Simulation summary

1. C7H7Cl2CuN7 (#2), under an applied pressure of 3 GPa: DD-r2SCANH net spin moment 0.04 Bohr magnetons per atom
2. VInSbF6 (#143), parallel spin alignment: r2SCAN0 max. atomic spin moment ms 2.709 μB
3. Sr2MnBr6 (#148), at the lattice parameters of Ca2MnBr6: GW (G0W0 from HSE06) theoretical band-gap energy 5.75 eV
4. SrBaHf2O6 (P4/mmm): r²SCAN theoretical band-gap energy 4.25 eV
5. SrScS2 (#166): MS2 DOS within ~0.4 eV of EF 0.415 states/eV per atom
6. Sr2SnI6 (#166): LDA (remark: doubtful: it includes the strain energy of another functional's geometry) formation energy from the elements -1.78 eV per atom
7. Be2SSe (I-42d), -1% biaxial strain in the (100) plane: PBEsol theoretical band-gap energy 2.50 eV
8. In3Ga2AlP6 (#6): PET-OMAD-S+D3(BJ) (machine-learned potential) atomic volume 22.0 Å³/atom
9. TlNO2 (P3121), +2.4% biaxial strain in the (0001) plane, other dimensions held: SG4 theoretical band-gap energy 1.57 eV
10. Ti4PbSiN2 (#10): rev-vdW-DF2 (remark: doubtful: it includes the strain energy of another functional's geometry) formation energy from the elements -1.07 eV per atom
11. AgBiS (#1): BEEF-vdW atomic volume 27.9 Å³/atom
12. C10H10Br2N2Pd (#12): HSE06 (remark: doubtful) CBM effective mass 1.62 m_0